An O atom (bonded to 2 In and 2 Zn; 2.83 Å from the defect) at an O vacancy holding one H (charge -1; as H on metal; the missing O was bonded to 1 In and 3 Zn; nearest metals Zn at 1.7 Å, In at 2.0 Å, Zn at 2.3 Å, Zn at 3.1 Å and Zn at 3.2 Å) in low-density non-crystalline InGaZnO4 (mass density 4.75 g/cm³) was studied in LAK on r²SCAN geometries (remark: such values missed their lab check; a learned potential made the glass; it may ionize in a larger cell; metals trap two of the electrons, and in HSE06 such forms are almost never as stable as charge +1), where its quadrupole coupling C_Q of ¹⁷O equals 2.70 MHz.